Calculated properties

c-BN, vacancy-H pair (v_N–H_i), charge +2, atom: B with 3 N at 1.48 Å, 1.8 Å from the defect by PBEsol ΔSCF on r²SCAN geometries (remark: such values missed their lab check, which had only other elements; the H fills the vacancy) → core-level B 1s binding-energy shift (relative to the perfect crystal) 1.75 eV